CuAuAl2Se4 [I-4]
functional: HSE06
remark: doubtful: the cell and its end members may not have kept one structure
alloy formation enthalpy from the I-42d parent compounds CuAlSe2 and AuAlSe2: 1.168 meV/atom